We ran r2SCAN meta-GGA on InZr$_4$N$_3$ [P6$_3$/mmc] and found that its 2p-projected electron count per N site in the occupied bands is 4.1 and its DOS-weighted average of E − E$_F$ over occupied N 2p states is -5.41 eV.
When C$_7$H$_{14}$BrNO [P$\bar{1}$] is calculated with r2SCAN+rVV10, the 2p-projected electron count per N site in the occupied bands is 3.3, the centroid of the occupied N 2p PDOS (E$_{VBM}$ = 0) is -7.23 eV, the 4p-projected electron count per Br site in the occupied bands is 5.7 and the centroid of the occupied Br 4p PDOS (E$_{VBM}$ = 0) is -0.22 eV.
We ran r2SCAN meta-GGA on SrGe$_3$S$_4$ [Pm] and found that its 4s-projected electron count per Ge site in the occupied bands is 1.7, its centroid of the occupied Ge 4s PDOS (E$_{VBM}$ = 0) is -7.00 eV, its 4p-projected electron count per Ge site in the occupied bands is 2.0, its 3p-projected electron count per S site in the occupied bands is 4.7 and its centroid of the occupied S 3p PDOS (E$_{VBM}$ = 0) is -3.02 eV.
When K$_3$CrF$_6$ [Fm$\bar{3}$m] is calculated with r2SCAN+U, the 3p-projected electron count per K site in the occupied bands is 6.0, the centroid of the occupied K 3p PDOS (E$_{VBM}$ = 0) is -12.17 eV, the 3d-projected electron count per Cr site in the occupied bands is 3.9, the centroid of the occupied Cr 3d PDOS (E$_{VBM}$ = 0) is -2.02 eV, the 2p-projected electron count per F site in the occupied bands is 5.7 and the centroid of the occupied F 2p PDOS (E$_{VBM}$ = 0) is -3.52 eV.
When tin disulfide [R$\bar{3}$m] is calculated with r2SCAN+rVV10, the 5s-projected electron count per Sn site in the occupied bands is 1.2, the centroid of the occupied Sn 5s PDOS (E$_{VBM}$ = 0) is -7.52 eV, the 5p-projected electron count per Sn site in the occupied bands is 2.0, the 3p-projected electron count per S site in the occupied bands is 4.5 and the centroid of the occupied S 3p PDOS (E$_{VBM}$ = 0) is -1.92 eV.
We ran r2SCAN+rVV10 on C4H14CaN2O7 [P-1] and found that its 1s-projected electron count per H site in the occupied bands is 0.5 and its centroid of the occupied H 1s PDOS (E$_{VBM}$ = 0) is -5.82 eV.
When Ag3TaF8 [C2/c] is calculated with r2SCAN meta-GGA, the 4d-projected electron count per Ag site in the occupied bands is 9.9, the centroid of the occupied Ag 4d PDOS (E$_{VBM}$ = 0) is -0.73 eV, the 5d-projected electron count per Ta site in the occupied bands is 2.0, the centroid of the occupied Ta 5d PDOS (E$_{VBM}$ = 0) is -5.91 eV, the 2p-projected electron count per F site in the occupied bands is 5.6 and the centroid of the occupied F 2p PDOS (E$_{VBM}$ = 0) is -4.15 eV.
We ran r2SCAN meta-GGA on BaSr2LaRh [P4/mmm] and found that its 4d-projected electron count per Rh site in the occupied bands is 8.7 and its DOS-weighted average of E − E$_F$ over occupied Rh 4d states is -2.20 eV.
When Sr$_2$Mg$_2$Au [C2/c] is calculated with r2SCAN meta-GGA, the 5d-projected electron count per Au site in the occupied bands is 9.8 and the DOS-weighted average of E − E$_F$ over occupied Au 5d states is -4.71 eV.
We ran r2SCAN meta-GGA on Sc2Rh5CuB2 [P4/mbm] and found that its 2p-projected electron count per B site in the occupied bands is 2.5 and its DOS-weighted average of E − E$_F$ over occupied B 2p states is -4.44 eV.
When Cu$_8$AlSi$_2$ [Immm] is calculated with r2SCAN meta-GGA, the 3d-projected electron count per Cu site in the occupied bands is 9.7, the DOS-weighted average of E − E$_F$ over occupied Cu 3d states is -3.68 eV, the 3p-projected electron count per Al site in the occupied bands is 2.9, the DOS-weighted average of E − E$_F$ over occupied Al 3p states is -3.83 eV, the 3p-projected electron count per Si site in the occupied bands is 3.5 and the DOS-weighted average of E − E$_F$ over occupied Si 3p states is -4.41 eV.
We ran r2SCAN meta-GGA on Y$_3$Au$_2$In$_9$ [Immm] and found that its 5p-projected electron count per In site in the occupied bands is 2.2 and its DOS-weighted average of E − E$_F$ over occupied In 5p states is -3.45 eV.
When Ba$_6$Y$_2$Ga$_4$O$_{15}$ [P2/c] is calculated with r2SCAN meta-GGA, the 5p-projected electron count per Ba site in the occupied bands is 5.9, the centroid of the occupied Ba 5p PDOS (E$_{VBM}$ = 0) is -10.44 eV, the 4d-projected electron count per Y site in the occupied bands is 1.3, the centroid of the occupied Y 4d PDOS (E$_{VBM}$ = 0) is -2.02 eV, the 4s-projected electron count per Ga site in the occupied bands is 0.5 and the centroid of the occupied Ga 4s PDOS (E$_{VBM}$ = 0) is -4.87 eV.
We ran r2SCAN+rVV10 on LaAcBiN [P4/nmm] and found that its 2p-projected electron count per N site in the occupied bands is 3.9 and its centroid of the occupied N 2p PDOS (E$_{VBM}$ = 0) is -2.20 eV.
We ran r2SCAN meta-GGA on Rb$_8$Au$_5$Br [I$\bar{4}$] and found that its 4p-projected electron count per Rb site in the occupied bands is 6.0, its DOS-weighted average of E − E$_F$ over occupied Rb 4p states is -13.25 eV, its 5d-projected electron count per Au site in the occupied bands is 9.9, its DOS-weighted average of E − E$_F$ over occupied Au 5d states is -4.24 eV, its 4p-projected electron count per Br site in the occupied bands is 5.8 and its DOS-weighted average of E − E$_F$ over occupied Br 4p states is -5.02 eV.
We ran r2SCAN meta-GGA on Ta$_5$VSb$_2$ [P$\bar{4}$m2] and found that its 5d-projected electron count per Ta site in the occupied bands is 4.2, its DOS-weighted average of E − E$_F$ over occupied Ta 5d states is -2.17 eV, its 3d-projected electron count per V site in the occupied bands is 4.0, its DOS-weighted average of E − E$_F$ over occupied V 3d states is -1.35 eV, its 5s-projected electron count per Sb site in the occupied bands is 1.4 and its DOS-weighted average of E − E$_F$ over occupied Sb 5s states is -11.09 eV.
When Ba$_7$Ag$_2$Au$_2$ [Imm2] is calculated with r2SCAN meta-GGA, the 5p-projected electron count per Ba site in the occupied bands is 6.0, the DOS-weighted average of E − E$_F$ over occupied Ba 5p states is -14.48 eV, the 4d-projected electron count per Ag site in the occupied bands is 9.9, the DOS-weighted average of E − E$_F$ over occupied Ag 4d states is -4.90 eV, the 5d-projected electron count per Au site in the occupied bands is 9.9 and the DOS-weighted average of E − E$_F$ over occupied Au 5d states is -4.50 eV.
We ran r2SCAN+U on LaZnFeSnO$_6$ [Pc] and found that its 2p-projected electron count per O site in the occupied bands is 5.1 and its centroid of the occupied O 2p PDOS (E$_{VBM}$ = 0) is -2.15 eV.
When Li$_3$OsCl$_8$ [C222] is calculated with r2SCAN meta-GGA, the 5d-projected electron count per Os site in the occupied bands is 5.8, the centroid of the occupied Os 5d PDOS (E$_{VBM}$ = 0) is -4.04 eV, the 3p-projected electron count per Cl site in the occupied bands is 5.4 and the centroid of the occupied Cl 3p PDOS (E$_{VBM}$ = 0) is -2.12 eV.
We ran r2SCAN meta-GGA on HfZrCo [Fddd] and found that its 5d-projected electron count per Hf site in the occupied bands is 3.1, its DOS-weighted average of E − E$_F$ over occupied Hf 5d states is -1.79 eV, its 4d-projected electron count per Zr site in the occupied bands is 3.1, its DOS-weighted average of E − E$_F$ over occupied Zr 4d states is -1.79 eV, its 3d-projected electron count per Co site in the occupied bands is 7.9 and its DOS-weighted average of E − E$_F$ over occupied Co 3d states is -1.99 eV.
When Ba$_4$FeTa$_{10}$O$_{30}$ [Imm2] is calculated with r2SCAN+U, the 5p-projected electron count per Ba site in the occupied bands is 5.9, the centroid of the occupied Ba 5p PDOS (E$_{VBM}$ = 0) is -11.62 eV, the 3d-projected electron count per Fe site in the occupied bands is 6.2, the centroid of the occupied Fe 3d PDOS (E$_{VBM}$ = 0) is -3.37 eV, the 5d-projected electron count per Ta site in the occupied bands is 2.3 and the centroid of the occupied Ta 5d PDOS (E$_{VBM}$ = 0) is -4.76 eV.
When C$_{11}$H$_4$O$_3$S$_2$ [P2$_1$] is calculated with r2SCAN+rVV10, the 3p-projected electron count per S site in the occupied bands is 3.6 and the centroid of the occupied S 3p PDOS (E$_{VBM}$ = 0) is -4.01 eV.
We ran r2SCAN meta-GGA on Co$_{10}$SnB$_3$ [Fm$\bar{3}$m] and found that its 2p-projected electron count per B site in the occupied bands is 2.8 and its DOS-weighted average of E − E$_F$ over occupied B 2p states is -4.45 eV.
When C22H14N4O4 [P-1] is calculated with r2SCAN+rVV10, the 2p-projected electron count per N site in the occupied bands is 2.9 and the centroid of the occupied N 2p PDOS (E$_{VBM}$ = 0) is -7.26 eV.
When MoPt2-type VPt$_2$ [Immm] is calculated with r2SCAN meta-GGA, the 3d-projected electron count per V site in the occupied bands is 3.8, the DOS-weighted average of E − E$_F$ over occupied V 3d states is -2.01 eV, the 5d-projected electron count per Pt site in the occupied bands is 8.9 and the DOS-weighted average of E − E$_F$ over occupied Pt 5d states is -3.80 eV.
When CdThI$_6$ [P$\bar{3}$1m] is calculated with r2SCAN+rVV10, the 4d-projected electron count per Cd site in the occupied bands is 10, the centroid of the occupied Cd 4d PDOS (E$_{VBM}$ = 0) is -7.94 eV, the 6d-projected electron count per Th site in the occupied bands is 2.3, the 5f-projected electron count per Th site in the occupied bands is 0.7, the centroid of the occupied Th 5f PDOS (E$_{VBM}$ = 0) is -0.96 eV and the 5p-projected electron count per I site in the occupied bands is 5.3.
When V4Al5 [C2/m] is calculated with r2SCAN meta-GGA, the 3d-projected electron count per V site in the occupied bands is 4.0, the DOS-weighted average of E − E$_F$ over occupied V 3d states is -1.57 eV, the 3p-projected electron count per Al site in the occupied bands is 2.3 and the DOS-weighted average of E − E$_F$ over occupied Al 3p states is -3.54 eV.
We ran r2SCAN+rVV10 on K$_3$La$_3$CeS$_8$ [R$\bar{3}$m] and found that its 4f-projected electron count per Ce site in the occupied bands is 1.0, its centroid of the occupied Ce 4f PDOS (E$_{VBM}$ = 0) is -0.30 eV, its 3p-projected electron count per S site in the occupied bands is 4.8 and its centroid of the occupied S 3p PDOS (E$_{VBM}$ = 0) is -0.92 eV.
When La2CuZnSi2 [P-6m2] is calculated with r2SCAN meta-GGA, the 5d-projected electron count per La site in the occupied bands is 2.2, the DOS-weighted average of E − E$_F$ over occupied La 5d states is -2.21 eV, the 4f-projected electron count per La site in the occupied bands is 0.2, the DOS-weighted average of E − E$_F$ over occupied La 4f states is -1.71 eV, the 3d-projected electron count per Cu site in the occupied bands is 9.7 and the DOS-weighted average of E − E$_F$ over occupied Cu 3d states is -3.31 eV.
We ran r2SCAN meta-GGA on La$_2$NiPd$_3$Ge$_4$ [P$\bar{4}$m2] and found that its 4d-projected electron count per Pd site in the occupied bands is 9.2, its DOS-weighted average of E − E$_F$ over occupied Pd 4d states is -3.75 eV, its 4s-projected electron count per Ge site in the occupied bands is 1.4, its DOS-weighted average of E − E$_F$ over occupied Ge 4s states is -8.79 eV, its 4p-projected electron count per Ge site in the occupied bands is 2.8 and its DOS-weighted average of E − E$_F$ over occupied Ge 4p states is -3.10 eV.
We ran r2SCAN meta-GGA on SrCaAgGa [F$\bar{4}$3m] and found that its 4d-projected electron count per Ag site in the occupied bands is 9.9, its DOS-weighted average of E − E$_F$ over occupied Ag 4d states is -4.67 eV, its 4s-projected electron count per Ga site in the occupied bands is 1.7, its DOS-weighted average of E − E$_F$ over occupied Ga 4s states is -5.70 eV, its 4p-projected electron count per Ga site in the occupied bands is 3.2 and its DOS-weighted average of E − E$_F$ over occupied Ga 4p states is -1.00 eV.
When MgCd4Se5 [R3m] is calculated with r2SCAN+rVV10, the 4d-projected electron count per Cd site in the occupied bands is 10, the centroid of the occupied Cd 4d PDOS (E$_{VBM}$ = 0) is -7.81 eV, the 4p-projected electron count per Se site in the occupied bands is 5.2 and the centroid of the occupied Se 4p PDOS (E$_{VBM}$ = 0) is -1.98 eV.